First-principles data

We ran RPBE on rescaled r2SCAN geometries on the Cu-Cl complex (substitutional Cu and off-center substitutional Cl on two Ru sites) in hexagonal Ru (space group P6_3/mmc, hexagonal) (supercell with 96 lattice sites) (remark: not checked against measurements; may include binding to the vacancy beside Cl; only an order of magnitude, with no vibrational entropy) and found that its common logarithm of the equilibrium pair formation constant at 100 °C (pairs over the product of unbound solutes, each normalised per host atom, at infinite dilution) is 5.5 and its common logarithm of the equilibrium pair formation constant at 400 °C (pairs over the product of unbound solutes, each normalised per host atom, at infinite dilution) is 3.4.